Crystal	Symmetry	System	Method	DOS near EF (about ±0.2 eV) [states/eV per atom]
Mo3V5	#123	(110) slab, slab thickness = 10.7 Å	r2SCAN+rVV10	0.913